Calculated properties

## F<sub>6</sub>InY (Amm2, orthorhombic)
r2SCAN+rVV10 results
magnetic moment per atom: 0.00 Bohr magnetons per atom

## CeO<sub>8</sub>SrTa<sub>2</sub> (C2, monoclinic)
r2SCAN results
magnetic moment per atom: 0.00 Bohr magnetons per atom

## Y2O2(SeO3) (Cmc21)
r2SCAN+rVV10 results
magnetic moment per atom: 0.00 Bohr magnetons per atom

## O<sub>6</sub>PbTa<sub>2</sub> (Amm2, orthorhombic)
r2SCAN+rVV10 results
magnetic moment per atom: 0.00 Bohr magnetons per atom

## Au<sub>8</sub>Mg (P-31m, trigonal)
r2SCAN results
magnetic moment per atom: 0.00 Bohr magnetons per atom

## I<sub>4</sub>LaTl (C2/m, monoclinic)
r2SCAN+rVV10 results
magnetic moment per atom: 0.00 Bohr magnetons per atom

## H<sub>4</sub>Te<sub>3</sub>Zn<sub>3</sub> (R-3c, rhombohedral)
r2SCAN results
magnetic moment per atom: 0.00 Bohr magnetons per atom

## P<sub>2</sub>Re (Pnnm, orthorhombic)
r2SCAN results
magnetic moment per atom: 0.00 Bohr magnetons per atom

## chalcopyrite As<sub>2</sub>SnZn
HSE06+D3 results
magnetic moment per atom: 0.00 Bohr magnetons per atom

## Pt3Cu2Zn (P-3m1)
r2SCAN results
magnetic moment per atom: 0.00 Bohr magnetons per atom

## Cs2Sn2O3 (I-4m2)
r2SCAN+rVV10 results
magnetic moment per atom: 0.00 Bohr magnetons per atom

## Ge<sub>4</sub>Hf<sub>2</sub>Ni<sub>3</sub> (Cmce, orthorhombic)
r2SCAN results
magnetic moment per atom: 0.00 Bohr magnetons per atom

## AlLa<sub>3</sub> (Pm-3m, cubic)
r2SCAN+rVV10 results
magnetic moment per atom: 0.00 Bohr magnetons per atom

## beta-Al<sub>3</sub>Dy (R-3m, rhombohedral)
r2SCAN results
remark: 4f moments left out
magnetic moment per atom: 0.00 Bohr magnetons per atom

## Be<sub>2</sub>La<sub>2</sub>O<sub>7</sub>Si (P-42<sub>1</sub>m, tetragonal)
r2SCAN results
magnetic moment per atom: 0.00 Bohr magnetons per atom

## OSeTh (P4/nmm, tetragonal)
r2SCAN results
magnetic moment per atom: 0.00 Bohr magnetons per atom

## B<sub>2</sub>Fe<sub>2</sub>Sm (Fddd, orthorhombic)
r2SCAN results
remark: 4f moments left out
magnetic moment per atom: 0.00 Bohr magnetons per atom

## Ge<sub>2</sub>NpSi (P4/mmm, tetragonal)
r2SCAN results
magnetic moment per atom: 0.00 Bohr magnetons per atom

## ScCoNiSi2 (P4/nmm)
r2SCAN results
magnetic moment per atom: 0.00 Bohr magnetons per atom

## GaHf<sub>2</sub>Se<sub>6</sub>Y (P-31m, trigonal)
r2SCAN+rVV10 results
magnetic moment per atom: 0.00 Bohr magnetons per atom

## AlLuO<sub>3</sub> (P6<sub>3</sub>/mmc, hexagonal)
r2SCAN+rVV10 results
magnetic moment per atom: 0.00 Bohr magnetons per atom

## CdF<sub>6</sub>SrZn (Cmcm, orthorhombic)
r2SCAN results
magnetic moment per atom: 0.00 Bohr magnetons per atom

## CoNiSb (Cmcm, orthorhombic)
r2SCAN results
magnetic moment per atom: 0.00 Bohr magnetons per atom

## Be<sub>9</sub>Br<sub>2</sub>Se<sub>2</sub>Te<sub>6</sub> (Cmm2, orthorhombic)
r2SCAN+rVV10 results
magnetic moment per atom: 0.00 Bohr magnetons per atom

## NiPRu (F-43m, cubic)
r2SCAN results
magnetic moment per atom: 0.00 Bohr magnetons per atom

## LiCl·H2O (Pmma)
r2SCAN results
magnetic moment per atom: 0.00 Bohr magnetons per atom

## F<sub>5</sub>Ge<sub>2</sub>Rb (Ima2, orthorhombic)
r2SCAN+rVV10 results
magnetic moment per atom: 0.00 Bohr magnetons per atom

## tetragonal Mo5Si3 (I4/mcm)
PBE results
magnetic moment per atom: 0.00 Bohr magnetons per atom

## BrLa<sub>2</sub>Os<sub>2</sub> (P-6m2, hexagonal)
r2SCAN results
remark: the magnetic order is undecided
magnetic moment per atom: 0.00 Bohr magnetons per atom

## LuO<sub>4</sub>Pa (P4/mmm, tetragonal)
r2SCAN results
magnetic moment per atom: 0.00 Bohr magnetons per atom

## ThSiTe (P4/nmm)
r2SCAN results
magnetic moment per atom: 0.00 Bohr magnetons per atom

## Be<sub>2</sub>CuNi (Fm-3m, cubic)
PBE results
magnetic moment per atom: 0.00 Bohr magnetons per atom